formula	symmetry	case	measured	theory	remark	result
tetragonal Ru3Ta5	P4/mmm	Sc-for-Ta substitution (Sc(Ta)) (site 3 of 3), 1 in 20	-	PET-OMat-S (machine-learned potential)	-	substitution energy E_sub -0.48 eV
tetragonal InPd2Y2	P4/mbm	(100) face, 3.8 Å film	-	DFT-r2SCAN	-	calculated band gap 0.00 eV
tetragonal Ti3Hf2CN4	I4mm	-	-	PET-MAD-S 1.6 (machine-learned potential)	-	stiffness matrix element C44 122.3 GPa; ν_VRH 0.233
tetragonal Ag3PdHf2	P4mm	Pt-for-Pd substitution (Pt(Pd)), 1 in 4	-	DFT-r2SCAN	-	near-Fermi-level density of states (DOS, window half-width ≈ 0.4 eV) 0.381 states/eV per atom
monoclinic Pb7STe6	C2/m	Sn-for-Pb substitution (Sn(Pb)) (site 4 of 4), 1 in 21	-	DFT-PBEsol	-	substitution energy E_sub 0.17 eV
tetragonal TaNiO4	I4_1md	(110) face, 4.6 Å film	-	DFT-r2SCAN	-	net magnetic moment μ 0.17 μ_B/atom
tetragonal AuPd2Y2	P4/mbm	-	-	DFT-PBEsol	doubtful	near-Fermi-level density of states (DOS, window half-width ≈ 0.2 eV) 0.532 states/eV per atom
orthorhombic Cs8SeCl5Br2	Imma	middle pair	-	DFT-PBEsol	-	net spin magnetisation per cell 2 μB; maximum spin magnetic moment on a single atom 0.836 μB; defect pairing energy (negative when pairing is favourable) -0.064 eV
monoclinic Ni2CoSe4	C2/m	(001) face, 5.3 Å film	-	DFT-PBEsol	-	near-Fermi-level density of states (DOS, window half-width ≈ 0.2 eV) 0.774 states/eV per atom
rhombohedral Cr2Tl2BaO8	R-3m	-	-	DFT-PBEsol	-	calculated largest spacing between adjacent energy levels near the Fermi level 2.382 eV; calculated highest occupied to lowest unoccupied eigenvalue gap 2.382 eV
monoclinic Al5InN5P	Cm	neutral interstitial Li (Li(i)), 36-atom cell, from the pure elements	-	r2SCAN+D3(BJ)	-	defect formation energy 1.41 eV
CrB	Cmcm	(100) surface, 5.8 Å film	bulk CrB (orthorhombic, Bf type, Cmcm): band gap = 0 eV (metallic, no gap)	DFT-PBEsol	-	calculated band gap 0.00 eV